Calculated properties

DFT-r2SCAN run on Ir₄Rh₅Cr₄ in #87 finished: V_zz(Cr) = -0.87 ×10²¹ V/m², asymmetry parameter η of the Cr EFG tensor = 0.36, modulus of the chromium nuclear quadrupole coupling e²Qq/h = 3.14 MHz, maximum chromium nuclear quadrupole resonance (NQR) frequency = 1.60 MHz
DFT-r2SCAN run on Pt₉La₂Sr in #166 finished: V_zz(Sr) = 9.94 ×10²¹ V/m², asymmetry parameter η of the Sr EFG tensor = 0.00, modulus of the strontium nuclear quadrupole coupling e²Qq/h = 73.3 MHz, maximum strontium nuclear quadrupole resonance (NQR) frequency = 12.2 MHz, V_zz(La) = 1.99 ×10²¹ V/m², asymmetry parameter η of the La EFG tensor = 0.00
DFT-r2SCAN run on Co₄Ti₂Zr₃ in #12 finished: V_zz(Ti) = 6.57 ×10²¹ V/m², asymmetry parameter η of the Ti EFG tensor = 0.26, modulus of the titanium nuclear quadrupole coupling e²Qq/h = 39.2 MHz, maximum titanium nuclear quadrupole resonance (NQR) frequency = 8.35 MHz
DFT-r2SCAN run on In₇Pt₂La in #139 finished: V_zz(La) = 1.75 ×10²¹ V/m², asymmetry parameter η of the La EFG tensor = 0.00, modulus of the lanthanum nuclear quadrupole coupling e²Qq/h = 8.69 MHz, maximum lanthanum nuclear quadrupole resonance (NQR) frequency = 1.86 MHz